Calculated properties

In2S3 (space group R-3c), (10-11) facet, 11.0 Å thick film
functional: HSE06@PBE
ionization potential: 7.0 eV

ordered Hf0.75Zr0.25O2 (space group Amm2), neutral Zr on the Hf site (site 2 of 2), simulation box of 24 atoms
functional: optB88-vdW
theoretical largest eigenvalue gap in the neighborhood of the Fermi level: 4.359 eV
theoretical energy gap between occupied and unoccupied states: 4.359 eV

ZrCo6Si5Ge (space group P6mm)
functional: r²SCAN+rVV10
remark: doubtful: the average over energy may be far from the value at the Fermi level itself, and can even change the other way
density of electronic states g(E) within roughly 0.4 eV on either side of the Fermi level: 0.514 states/eV per atom

ordered In0.5Ga0.5Te (space group P2/m), neutral interstitial O atom, supercell size: 24 atoms, reference: pure elements
functional: SevenNet-l3i5 (machine-learned potential)
formation enthalpy: -1.2 eV

Hf2VS4Se2 (space group Cm), 2D form, thickness 1 layer
functional: PBE+D3(BJ)
net spin moment: 0.1 μB per atom

ordered CaTe0.25Se0.75 (space group Pm-3m)
functional: PET-OMat-S (machine-learned potential)
highest Γ-point phonon frequency of the simulation cell: 222.5 cm-1
ΔE_mix vs. Fm-3m CaSe and Fm-3m CaTe: 34.47 meV per atom

SbAsTa2O8 (space group Pnn2)
functional: PBE
atomic volume: 14 Å³/atom

MoGeSi (space group Pnma), neutral Ge on the Mo site, simulation box of 24 atoms
functional: PBEsol
average displacement of first-nearest-neighbor atoms away from the defect site: 0.068 Å
max. displacement of host atoms: 0.197 Å

Cd2Zn5O7 (space group R3m), substitutional N impurity at the O site (site 5 of 7), N doping level: 4.76%
functional: PBE
remark: doubtful: the moment doesn't fit the electron count, so bands are partly filled on this k-mesh
total spin magnetic moment of the cell: 0.750 μ_B
highest spin magnetic moment among all atomic sites: 0.225 μ_B

wurtzite CdS, (10-10) facet, 14.3 Å thick film
functional: PBE+D3(BJ)
E_vac − E_CBM: 4.5 eV
experiment: CdS (P63mc): electron affinity 4.5 eV (approximate value)

NbRe3S4Te4 (space group R3m), neutral Te monovacancy (next to 3 Re), supercell size: 24 atoms, reference: pure elements
functional: PBE
formation enthalpy: 2.6 eV

ordered Mg0.25Cd0.75 (space group Pm-3m), (1 1 1) facet, 7.7 Å thick film
functional: PBE
E_vac − EF: 3.9 eV

ordered WS1.5Se0.5 (space group P3m1), (0001) biaxial strain, ε∥ = +1%
functional: HSE06
theoretical largest eigenvalue gap in the neighborhood of the Fermi level: 1.355 eV
theoretical energy gap between occupied and unoccupied states: 1.355 eV

BaSeO3 (space group P21/m), (010) surface, 8.5 Å film
functional: PBEsol
E_surf: 0.5 J m-2

ScIn2N3 (space group Cc)
functional: vdW-DF-cx
remark: doubtful: it includes the strain energy of another functional's geometry
enthalpy of formation: -0.8 eV per atom

TlBiCl4 (space group Cmmm), (010) surface, 5.1 Å film
functional: PBEsol
ionization potential: 6.6 eV